Calculated properties

Re on Sn's site in α-SnO (P4/nmm) was studied in r2SCAN+rVV10, where its Bader charge of the Re atom in charge state 0 equals 1.24 e. Re substituting for Ta (Re(Ta)) in B-tantala was studied in r²SCAN, where its Bader charge of the Re atom in charge state +2 equals 3.13 e, its Bader charge of the Re atom in charge state +1 equals 2.91 e, its Bader charge of the Re atom in charge state 0 equals 2.66 e, its Bader charge of the Re atom in charge state -1 equals 2.40 e, its Bader charge of the Re atom in charge state -2 equals 2.14 e and its Bader charge of the Re atom in charge state -3 equals 1.93 e. Within r2SCAN+rVV10, Re substituting for In (Re(In)) in indium phosphide (InP) is found to have a Bader charge of the Re atom in charge state +2 of 0.73 e, a Bader charge of the Re atom in charge state +1 of 0.66 e and a Bader charge of the Re atom in charge state 0 of 0.58 e. Within r²SCAN, Re on Zr's site in monoclinic ZrO2 (P21/c) is found to have a Bader charge of the Re atom in charge state +3 of 3.07 e, a Bader charge of the Re atom in charge state +2 of 2.83 e, a Bader charge of the Re atom in charge state +1 of 2.59 e, a Bader charge of the Re atom in charge state 0 of 2.28 e and a Bader charge of the Re atom in charge state -1 of 1.91 e. Re substituting for Zn (Re(Zn)) in zinc oxide (ZnO) was studied in r²SCAN, where its Bader charge of the Re atom in charge state +4 equals 2.73 e and its Bader charge of the Re atom in charge state +3 equals 2.45 e. Within r²SCAN, Re substituting for C (Re(C)) in 4H-silicon carbide (Wyckoff 2a site, 4-fold coordinated by Si, mean neighbour distance 1.89 Å) is found to have a Bader charge of the Re atom in charge state +3 of -0.54 e, a Bader charge of the Re atom in charge state +2 of -1.05 e, a Bader charge of the Re atom in charge state +1 of -1.33 e, a Bader charge of the Re atom in charge state 0 of -1.61 e and a Bader charge of the Re atom in charge state -1 of -1.85 e.